First-principles data

HfZrNbN3 in P3m1, +3.6% biaxial strain in the (10-10) plane
functional: r2SCAN
density of states within about 0.4 eV of the Fermi level: 0.394 states/eV per atom

HfSnTe3S in Pm, +4.5% shear strain between [010] and [100]
functional: r2SCAN+D3(BJ)
remark: doubtful
density of states within about 0.2 eV of the Fermi level: 0.191 states/eV per atom